Simulation summary

With DFT-r2SCAN, we obtain for a lithium interstitial in orthorhombic Ba₄CN₄ (space group Pnma, No. 62) a volume that one added Li atom takes up of 37.5 Å³ and a change of the cell's net moment with one Li atom added of 0.00 μB.
Calculations on a lithium interstitial in tetragonal HfNbO₄ (space group I4₁md, No. 109) with DFT-r2SCAN yield a volume that one added Li atom takes up of 4.7 Å³ and a change of the cell's net moment with one Li atom added of 0.45 μB.
With DFT-r2SCAN, we obtain for interstitial Li in MoN2 (space group P-6m2) a volume that one added Li atom takes up of 5.2 Å³ and a change of the cell's net moment with one Li atom added of 0.00 μB.
Calculations on interstitial Li in Ti3SnO8 (space group P2/m) with DFT-r2SCAN yield a volume that one added Li atom takes up of 7.5 Å³ and a change of the cell's net moment with one Li atom added of 0.00 μB.